| formula | symmetry | case | functional | remark | result |
|---|---|---|---|---|---|
| Al1 As3 In4 Sb2 | P1 | Hf substitutional on In (Hf_{In}) (site 2 of 4), 1 of 12 replaced | DFT-LDA | doubtful: the moment doesn't fit the electron count, so bands are partly filled on this k-mesh | calculated energy gap between occupied and unoccupied states 0.000 eV |
| Cu1 O2 Sn1 | P4mm | - | rev-vdW-DF2 | - | cell volume per atom 15.9 A^3/atom |
| Mg2HgZnS4 | I-42m | (100) surface, 11.3 Å film | HSE | - | calculated band gap Eg 3.01 eV |
| (100) Al3 Ga2 Zn2 surface | C2/m | 17.1 Å thin film | BLYP | - | work function 3.66 eV |